- cubic zirconium(IV) oxide in Fm-3m: DFT (r2SCAN) ion-clamped dielectric constant (r²SCAN) 5.31 [measured: electronic permittivity = 4.8 (cubic)]
- CsBS₂ in I4/mcm: DFT (r2SCAN) ion-clamped dielectric constant (r²SCAN) 2.97
- PbSiO₄ in I4₁/amd: DFT (r2SCAN) ion-clamped dielectric constant (r²SCAN) 4.69
- CaAg₂Cl₄ in Cmmm: DFT (r2SCAN) ion-clamped dielectric constant (r²SCAN) 3.63
- barium imide (BaNH) in Pnma: DFT (r2SCAN) ion-clamped dielectric constant (r²SCAN) 4.58
- CuRhO₂ in P6₃/mmc: DFT (r2SCAN) ion-clamped dielectric constant (r²SCAN) 9.72
- Cs₂AgSnCl₅ in Ima2: DFT (r2SCAN) ion-clamped dielectric constant (r²SCAN) 3.11
- LiAgAs₂Te₄ in C2/m: DFT (r2SCAN) ion-clamped dielectric constant (r²SCAN) 22.86
- InAlN₂ in Pmc2₁: DFT (r2SCAN) ion-clamped dielectric constant (r²SCAN) 5.50
- ScAlO3 in R3c: DFT (r2SCAN) ion-clamped dielectric constant (r²SCAN) 3.90
- SrAl₂Te₄ in I422: DFT (r2SCAN) ion-clamped dielectric constant (r²SCAN) 6.60
- CdZr(BO₃)₂ in R-3: DFT (r2SCAN) ion-clamped dielectric constant (r²SCAN) 3.64